Computed values

When LuCaPO (space group R-3m) is calculated with r²SCAN, the cell volume per atom is 19.8 Å³ per atom.
We ran GW (G0W0@r2SCAN) on B<sub>5</sub>P<sub>2</sub>AsBi<sub>2</sub> (space group C2) (at 5 gigapascals) and found that its calculated energy band gap is 1.48 eV.
When Cs<sub>2</sub>SiCl<sub>5</sub>I (space group I4mm) is calculated with AM05, the electron band mass is 0.63 m₀.
Experimentally, unstrained ZnS (sphalerite, F-43m) has a static permittivity of 8.3 (at 10^12 Hz). When zinc-blende ZnS (+2% strain along [001], no Poisson relaxation) is calculated with PBEsol+U+D3(BJ)-ATM, the static dielectric constant κ is 8.7.
We ran PBEsol on BaP<sub>2</sub>O<sub>6</sub> (space group P-31m) (remark: doubtful) and found that its directional harmonic mean hole mass ⟨1/m<sub>h</sub>*⟩⁻¹ is 3.333 m₀.
When BaCaAuSb (space group F-43m) is calculated with PBEsol, the minimum optical phonon frequency ω<sub>min</sub> at the Γ point (imaginary modes negative) is 44.04 cm^-1 and the n<sub>e</sub> − n<sub>o</sub> is 0.000.
When La<sub>2</sub>LuNi<sub>2</sub> (space group Cmmm) is calculated with r²SCAN, the E<sub>f</sub> is -0.21 eV atom⁻¹.
We ran HSE06 on MgZnSnO<sub>4</sub> (space group Imma) and found that its calculated energy band gap is 3.93 eV.